Calculated properties

We ran HSE06 on a F–Al defect pair (F_O–Al_Ti) in rutile (titania) (charge -1, spin 1/2, about C1 symmetry, nucleus: Ti with 6 O at 1.88 to 2.06 Å, 2.89 Å from the atom with the most spin) (remark: hardly checked against measurements for such a metal; the orbital term is left out, and may be large) and found that its axial component of the ⁴⁷Ti hyperfine tensor, (A∥ − a_iso)/2 is 0.91 MHz.
We ran r2SCAN on HSE06 geometries on Ti on Hf's site next to interstitial O in monoclinic HfO2 (space group P21/c) (charge +1, spin 1/2, about C1 symmetry, nucleus: Hf with 8 O at 2.04 to 2.75 Å, 2.75 Å from the atom with the most spin) (remark: the isotropic part lacks core polarization) and found that its ¹⁷⁷Hf isotropic hyperfine parameter a_iso is 4.11 MHz and its dipolar ¹⁷⁷Hf hyperfine coupling constant T (A∥ = a_iso + 2T) is 1.72 MHz.
When a lone In ad-atom on Pt(100) is calculated with PBEsol (remark: the same calculation in r2SCAN+rVV10 missed its lab check on barriers), the adatom migration barrier for hopping in the most favourable direction is 0.681 eV and the activation energy for adatom exchange with a surface atom is 0.756 eV.
We ran DD-r2SCAN on Al on Ga's site next to a vacancy of Ga in InGaZnO4 (space group P2/m) (with its cations ordered, net spin 1 μB at charge -2 and 0 μB at charge -3, in a metastable form at charge -3) and found that its (2-/3-) level relative to the valence band maximum is 2.40 eV and its (2-/3-) level's depth below the conduction band minimum is 1.69 eV.
When the reaction H* + H* → H2(g) (recombinative desorption) at two neighbouring top atoms (Ga-H and Ga-H) on H-covered GaN(0001), with one Sc atom in the nearest like top site that isn't bonded to the site (fractional H surface coverage 0.75, slab supercell with 1.05 nm² surface area per side) is calculated with RPBE//r2SCAN+rVV10 (remark: not checked against measurements; the initial surface has a lower form), the reaction energy to the separated products is 0.97 eV and the energy change of reaction up to the adsorbed products is 2.00 eV.
We ran r2SCAN+rVV10 on MoO2Cl2 on a graphite(0001) slab (associative (non-dissociative) adsorption at 0.77 nm⁻²) (remark: not checked against measurements) and found that its E_ads (negative for stable adsorption) is -0.44 eV.
When a Pt substitutional on B (Pt_B) in zirconium diboride (space group P6/mmm) (element-rich limits at μ_i = μ_i(pure element) or where a vacancy formation energy reaches zero, other compounds neglected) is calculated with r2SCAN (remark: not checked against measurements; may not be converged with the cell's size), the solution energy of Pt under Zr-rich conditions, relative to bulk Pt is 1.89 eV and the solution energy of Pt under B-rich conditions, relative to bulk Pt is 3.49 eV.
We ran r2SCAN on HSE06 geometries on a Sb–Au defect pair (Sb_Si–Au_Si) in diamond cubic silicon (space group Fd-3m) (charge +1, spin 1/2, about Cs symmetry, nucleus: Si with 4 Si at 2.35 to 2.36 Å, 3.77 Å from the atom with the most spin, mean of 2 alike) (remark: the ground state is unsure) and found that its net spin within the atom's Voronoi cell is 0.032 electrons.
We ran ωB97X-D3(BJ) on the activated complex through which BBr3 and SiH(CH3)3 exchange ligands in the gas phase to form BHBr2 and SiBr(CH3)3 (reaction path with spin multiplicity 1) and found that its breaking B–Br bond length is 2.05 Å, its Mayer bond order (MBO) of the B–Br bond being broken is 0.92, its breaking Si–H bond length is 1.81 Å, its Mayer bond order (MBO) of the Si–H bond being broken is 0.33, its B-H distance (forming bond) is 1.23 Å and its Mayer bond order of the forming B-H bond is 0.62.
When an As–As defect pair (As_N–As_N) in wurtzite gallium(III) nitride (net charge +1, electron spin 1/2, roughly Cs local symmetry) is calculated with r2SCAN on HSE06 geometries, the total spin population on the As atoms is 0.51 electrons, the total spin population on the Ga atoms is 0.20 electrons and the total spin population on the N atoms is 0.28 electrons.
When polar Pca2₁ HfO2 with cation-site La and anion-site H fractions of 6.25% and 3.12% respectively (zero pressure, one Hf30La2O62H2 SQS) is calculated with LDA (remark: not checked against measurements), the B_H is 222 GPa and the polycrystalline shear modulus in the Hill approximation is 110 GPa.
When an interstitial Zn atom (Zn_i) in zinc-blende GeSi (an ordered alloy, charge +1, spin 1/2, about Td symmetry, nucleus: Ge with 4 Si at 2.40 Å, 4.81 Å from the atom with the most spin, mean of 4 alike) is calculated with HSE06 (remark: the isotropic part lacks core polarization), the smallest-magnitude principal value of the ⁷³Ge hyperfine tensor is -3.44 MHz, the ⁷³Ge hyperfine principal value A_2 (ordered by magnitude) is -3.44 MHz and the germanium-73 hyperfine interaction along the principal axis of strongest coupling is -3.65 MHz.
We ran transition-state theory on r2SCAN+rVV10 on a single Ni adatom on Ag(100) (remark: this method missed its lab check on barriers; the prefactor is assumed, and may be tenfold off) and found that its adatom-surface atom exchange rate per path at 25 °C is 30000 s⁻¹, its adatom-surface atom exchange rate per path at 100 °C is 1.3e+06 s⁻¹, its adatom-surface atom exchange rate per path at 250 °C is 9.6e+07 s⁻¹ and its adatom-surface atom exchange rate per path at 400 °C is 1e+09 s⁻¹.
When an Al substitutional on Zr (Al_Zr) in HZO (space group Pc) (M_tot = 1 μ_B at q = 0, M_tot = 0 μ_B at q = -1) is calculated with r2SCAN (remark: the same atoms are lower as another defect; the host also self-traps holes; such energies were too low in their lab check), the vertical valence-band-to-defect transition energy, initial charge 0 is 1.68 eV.
When the band of the O-C stretch of CH3 bonded to O (one mode per cell) at the reacting site after the step O-HfCl3* + MeOH → O-HfCl2(OMe)* + HCl (earlier: HfCl4 binds at O-H and loses Cl as HCl) on α-cristobalite SiO2(101) with 4.9 single silanols per nm² (1.6 nm² cell) is calculated with PBEsol (remark: not checked against measurements; the product may have lower forms; rough, from few k-points), the total in-plane IR intensity per cell (both components added) is 220 km/mol.
We ran r2SCAN+rVV10 on tetragonal HfO2 (P42/nmc) with anion-sublattice substitution of 3.12% N and 3.12% H (unstrained Hf32O60N2H2 supercell) and found that its N effective coordination number is 3.8 and its mean N bond length is 2.119 Å.
When a single Ni adatom at a B step (with a triangular microfacet) of Al(111) is calculated with PBEsol (remark: the same calculation in r2SCAN+rVV10 missed its lab check on barriers; the adatom is metastable, as it's lower once it enters or rearranges the surface), the terrace migration energy for hopping, upper terrace is 0.163 eV, the hop barrier for an adatom attached at the step's foot, moving along the step is 0.552 eV, the activation energy for hopping down over the step edge, starting at the upper edge is 0.433 eV, the Ehrlich–Schwöbel barrier via hopping (saddle-point energy at the step minus that on the terrace) is 0.371 eV, the activation energy for step descent via the exchange mechanism, starting at the upper edge is 0.007 eV and the ΔE_ES for the exchange mechanism, E_TS(descent) − E_TS(terrace) is -0.055 eV.
When a Gd substitutional on Si (Gd_Si) in hafnon (hafnium orthosilicate) is calculated with r2SCAN, the shortest Gd–O separation, defect charge +3 is 2.03 Å, the Gd displacement from the ideal lattice site, charge state +3 is 1.54 Å, the shortest Gd–O separation, defect charge +2 is 2.05 Å, the Gd displacement from the ideal lattice site, charge state +2 is 1.36 Å, the shortest Gd–O separation, defect charge +1 is 2.04 Å and the Gd displacement from the ideal lattice site, charge state +1 is 0.69 Å.
When the etch step (*Ge)(*GeH)2Ge• + CH3Cl(g) → (*Ge)(*GeH)2GeCl + CH3(g) (the dangling bond taking Cl from CH3Cl) on H-covered Ge(110) with one adatom bound to each topmost Ge (cell area 1.36 nm²) is calculated with HSE06-D3(BJ)//r2SCAN+rVV10 with a CCSD(T) cluster correction (remark: not checked against measurements), the reactant adsorption energy (negative if bound) is -0.23 eV, the reaction energy from separated reactants to separated products is -0.11 eV, the reaction energy from separated reactants to adsorbed products is -0.26 eV and the desorption energy of the gas-phase product is 0.14 eV.
When the recoil ejection of S from the surface of MoS2 monolayer after addition of O at an areal density of 5.7 per square nanometre (kick along the outward normal to the S atom, which has 2 S-Mo and 1 S-S bonds to the surface and lies 4.55 Å below the highest atom, 1.40 nm² cell at 0 K, one trajectory after a recoil of 6.802 eV) is calculated with r2SCAN molecular dynamics, the S restoring force (t = 8.56 fs) is 3.46 eV/Å, the S restoring force (t = 18.58 fs) is 2.85 eV/Å, the S restoring force (t = 28.56 fs) is 2.18 eV/Å, the S restoring force (t = 42.61 fs) is 1.24 eV/Å, the S restoring force (t = 58.8 fs) is 0.93 eV/Å and the S restoring force (t = 76.29 fs) is 0.35 eV/Å.
We ran r2SCAN+rVV10 on polar orthorhombic Hf0.5Zr0.5O2 (space group 29) with a cation-site Ti fraction of 12.5% (in-plane lattice fixed to the polar phase's (001) plane at +2% biaxial strain, most stable orientation of this phase, one Hf14Zr14Ti4O64 special quasirandom structure) and found that its Ti effective coordination number is 5.6, its mean Ti bond length is 1.987 Å, its Hf effective coordination number is 6.5, its mean Hf bond length is 2.126 Å, its Zr effective coordination number is 6.5 and its mean Zr bond length is 2.141 Å.
When a vacancy–Mg defect pair (V_Al–Mg_Al) in rhombohedral LAO (space group R-3c) (minimum-energy configuration at every charge state) is calculated with DD-r2SCAN (remark: rough, as the host's stress is far from linear; not checked against measurements), the relaxation volume for q = -2, E_F at the VBM is 12.7 Å^3, the defect relaxation volume in charge state -2 at E_F = E_CBM is 15.4 Å^3, the slope of defect formation energy vs. (001) biaxial tensile strain, charge state -2, Fermi level at VBM is -346 meV/%, the strain derivative of the defect formation energy for uniaxial stress along [100] (tensile strain positive), charge state -2, E_F at the VBM, minimum over defect orientations is -116 meV/% and the max ∂E_form/∂ε for [100] uniaxial stress, tension positive, maximum taken over orientations, charge state q = -2, ε_F = VBM is -43 meV/%.
When the reaction Ir(cod)(Cp)* → Ir(cyclo[CCHCHCHCH])(cod)* + H* on Ir(211) (cod: 1,5-cyclooctadiene) is calculated with r2SCAN+rVV10//rev-vdW-DF2 (remark: this method puts whole depositions too far uphill; an adsorbate's ring lies on the surface, and has nearly left its metal), the reaction energy at infinite separation of the adsorbed species is -1.67 eV.
When a Zn atom (bonded to 4 O at 1.94 to 2.14 Å) in amorphous gallium zinc oxide with an atomic Ga:Zn ratio of 1:5 (pristine structure from quench run 6) is calculated with r2SCAN with semicore states (remark: such values missed their lab check; a learned potential made the glass), the electric quadrupole interaction constant C_Q(⁶⁷Zn) is -18.9 MHz.